r2SCAN+rVV10 predicts that the etch step (*O)3SiF + HF(g) + NH3(g) → (*O)2SiF2 + *OH + NH3(g) (HF breaking the Si-O back bond, with NH3 as the proton's relay) on α-cristobalite SiO₂(101) with 4.9 ≡Si-OH per nm² (one OH per surface Si bearing it) (1.63 nm² cell) (remark: this method missed its lab check on barriers; a better way to the gas may need less) has an overall barrier including desorption (largest rise from any state to a later one) of 1.73 eV. RPBE//r2SCAN+rVV10 gives the ligand transfer F* + HCOOH → HCOO* + HF, which hands HCOO to a top Zr atom (originally bonded to 6 F) on β-ZrF₄(100) slab (1.54 nm² cell) (remark: r2SCAN+rVV10 missed its lab check on barriers; the product has a lower form; the saddle may be that of another motion) an overall barrier including desorption (largest rise from any state to a later one) of 1.25 eV. RPBE on rescaled rev-vdW-DF2 geometries gives H outdiffusion at Ir(211) (stepped surface) (the most weakly bound atom of an adsorbed layer of 15.1 H atoms/nm² (11 per cell), with the others left on the surface, from its most stable site up to 2.15 Å deep to that on the surface) (remark: not checked against measurements; a lower route may have been missed) an overall barrier height excluding zero-point energy of 0.01 eV. RPBE on rescaled rev-vdW-DF2 geometries predicts that inward diffusion of C at the Al-terminated (110) surface of the γ phase of TiAl (indices of the four-atom cell, 1.5 C atoms/nm², from its most stable site on the surface to that up to 2.15 Å deep) (remark: not checked against measurements) has an overall barrier height excluding zero-point energy of 1.40 eV. rev-vdW-DF2//r2SCAN+rVV10 gives the ligand transfer F* + CH3COCl → Cl* + CH3COF, which hands Cl to a top Zn atom (originally bonded to 4 F and 1 O) on (101̄0) surface of fluorinated wurtzite-type ZnO, 11.9 F atoms/nm² (1.34 nm² cell) (remark: r2SCAN+rVV10 missed its lab check on barriers; a higher saddle may lie on the way; a more strongly bound state lies off this path; the barrier may be largely the molecule's release from another site; the surface is metastable, as it has a lower form) an overall barrier including desorption (largest rise from any state to a later one) of 0.48 eV. BEEF-vdW on rescaled rev-vdW-DF2 geometries predicts that diffusion of F toward the bulk at the Si/Ti-terminated TiSi(210) surface (axes b < c < a, 1.0 F atoms/nm², from its most stable site on the surface to that up to 2.15 Å deep) (remark: not checked against measurements) has an overall barrier height excluding zero-point energy of 3.34 eV. RPBE//r2SCAN+rVV10 predicts that the ligand transfer F* + HCOOH → HCOO* + HF, which hands HCOO to a top In atom (originally bonded to 6 F) on (011̄2) InF₃ (1.17 nm² cell) (remark: r2SCAN+rVV10 missed its lab check on barriers; a lower path may exist; the barrier may be largely the molecule's release from another site; the product has a lower form) has an overall barrier including desorption (largest rise from any state to a later one) of 1.24 eV. r2SCAN+rVV10 gives the reaction O-H* + Ta(NtBu)(NEt2)3 → O-Ta(NtBu)(NEt2)2* + HNEt2 (first ligand exchange) on hydroxylated (001) surface of monoclinic HfO₂, bearing 7.6 bridging OH groups per square nanometre (1.06 nm² cell) (remark: this method missed its lab check on barriers; a lower path may exist; the path ends above the lowest product, and the step's own rise may be far lower) an overall energy barrier including desorption (largest rise from any state to a later one) of 1.09 eV.